DFT results

[PBEsol on HSE06 geometries] diamond cubic silicon, In_{Si}–Oᵢ center, charge 0, spin 1/2, about Cs symmetry, nucleus: Si with 4 Si at 2.35 to 2.36 Å, 5.82 Å from the atom with the most spin (remark: the isotropic part lacks core polarization): ²⁹Si isotropic hyperfine coupling constant = -13.0 MHz, ²⁹Si dipolar hyperfine coupling T (A∥ = a_iso + 2T) = -4.52 MHz